crystal & case & method & shortest bond length Al-Ni [Å] & longest bond length Al-Ni [Å] & shortest bond length Al-Al [Å] & longest bond length Al-Al [Å] & bond length Al-O (to the adsorbate) [Å] \\
\hline
bare NiAl (110) substrate & surface Al atom (bonded to 6 Ni and 4 Al, and to O of the adsorbate; 0.1 Å above the adsorbate-free surface's top heavy atom; one of 2 alike) beside intact adsorbed HCOOH, coverage 1.08 per nm² & r2SCAN+rVV10 & 2.43 & 2.68 & 2.82 & 3.01 & 1.80 \\